First-principles data

r2SCAN predicts that a (001)-oriented film of Ti5WRu6 intermetallic (slab thickness ca. 13 Å, Miller indices {110} in the underlying cubic lattice, Al substitution at the outermost Ru positions) has a WF of 4.56 eV. HSE06 gives the (010) facet of MgCoAs (magnesium cobalt arsenide) in Pnma, No. 62 (slab thickness = 9.8 Å) a WF of 4.41 eV. LDA gives an ultrathin sheet of Pt5Se7Te3 in Cm, No. 8 (2-layer stack) (remark: doubtful) a WF of 5.22 eV. r²SCAN+SOC predicts that the (100) facet of ZrMoN (zirconium molybdenum nitride) in P4/nmm, No. 129 (slab thickness = 4.8 Å) has a WF of 3.45 eV. LDA gives the (100) facet of CoAlGe (cobalt aluminum germanide) in P4/nmm, No. 129 (slab thickness = 7.8 Å) (remark: doubtful: the differences between the cells may be largely numerical noise or rounding) a WF of 4.77 eV. r2SCAN predicts that the (100) facet of MgPtIn intermetallic in I4mm, No. 107 (slab thickness = 13.9 Å) has a WF of 3.94 eV. r2SCAN predicts that the (100) facet of LaPtAuAl5 intermetallic in Imm2, No. 44 (slab thickness = 8.3 Å) has a WF of 4.25 eV. LDA predicts that the (100) surface of SrMgSi in Pnma (11.6 Å film) has a WF of 4.28 eV. PBEsol gives the (110) facet of MnFe2Ge (manganese iron germanide) in F-43m, No. 216 (slab thickness = 7.9 Å) a WF of 4.74 eV. r2SCAN gives the (110) facet of ScNi2Ga intermetallic in Fm-3m, No. 225 (slab thickness = 10.5 Å) a WF of 3.88 eV. LDA predicts that a (10-10)-oriented film of TiCu2 intermetallic (~7 Å thick, outermost Cu replaced by Ir) has a WF of 5.34 eV. r2SCAN predicts that the (010) surface of Zr2IrZn in P21/m (6.5 Å film) has a WF of 3.93 eV. r²SCAN+rVV10 gives the (11-20) facet of Ca2Cu3 intermetallic in P-3m1, No. 164 (slab thickness = 8.2 Å) a WF of 3.36 eV. r2SCAN predicts that the (100) surface of Nb4CrN5 in I4/m (10.3 Å film) has a WF of 3.06 eV. HSEsol gives the (10-11) surface of Co2Cu2Al in R-3m (8.8 Å film) (remark: doubtful) a WF of 4.18 eV. r2SCAN gives the (100) facet of Hf2CrSi2 (hafnium chromium silicide) in P4/mbm, No. 127 (slab thickness = 6.4 Å) (remark: doubtful) a WF of 3.70 eV. MGGAC predicts that the (110) facet of MgSc2Hf intermetallic in P4/mmm, No. 123 (slab thickness = 6.8 Å) has a WF of 3.41 eV. PBEsol+SOC predicts that the (110) surface of TaNbCrRu in P4mm (4.4 Å film) (remark: doubtful) has a WF of 4.49 eV. HISS gives the (110) facet of V5Mo3 intermetallic in P4/mmm, No. 123 (slab thickness = 10.7 Å) a WF of 4.83 eV. r²SCAN+SOC predicts that the (110) facet of Sc3Ir2Zn intermetallic in P4/mmm, No. 123 (slab thickness = 4.5 Å) has a WF of 3.65 eV. LDA predicts that the (110) facet of W2MoCo3 intermetallic in Pmm2, No. 25 (slab thickness = 4.3 Å) has a WF of 5.01 eV. HSE06 predicts that the (100) surface of HfFeP in Pnma (12.4 Å film) has a WF of 4.86 eV. r2SCAN gives the (110) facet of PdAu8 intermetallic in I4/mmm, No. 139 (slab thickness = 18.2 Å) a WF of 5.17 eV. HSEsol gives the (100) surface of BaMg2PtAu in I4mm (8.7 Å film) a WF of 3.23 eV. r²SCAN+SOC predicts that the (001) facet of Pt2Cu intermetallic in I4/mmm, No. 139 (slab thickness = 22.3 Å) has a WF of 5.70 eV. BLYP gives the (110) facet of WFe2Al intermetallic in P4/mmm, No. 123 (slab thickness = 4.0 Å) (remark: doubtful) a WF of 3.89 eV. HSEsol+SOC predicts that the (010) facet of NbCuSn intermetallic in Pnma, No. 62 (slab thickness = 5.8 Å) has a WF of 4.74 eV. HSEsol predicts that the (010) facet of Ni2Zr3Ge4 (nickel zirconium germanide) in C2/m, No. 12 (slab thickness = 8.0 Å) has a WF of 4.35 eV. r²SCAN+rVV10 predicts that the (101) facet of MnGaSi (manganese gallium silicide) in I4/mmm, No. 139 (slab thickness = 8.7 Å) (remark: doubtful) has a WF of 4.36 eV. r2SCAN gives the (101) surface of Ti4VGa5 in P4/mmm (8.1 Å film) (remark: doubtful) a WF of 4.14 eV. HSE06 gives an antimony dopant on a tungsten site (Sb_{W}) (next to 4 S and 2 Se) in a sheet of WSSe (Sb doping level: 8.33%) a WF of 5.25 eV. PBEsol+D3(BJ) gives the (001) facet of In3Se2S2 in C2/m, No. 12 (slab thickness = 19.9 Å) a WF of 4.69 eV.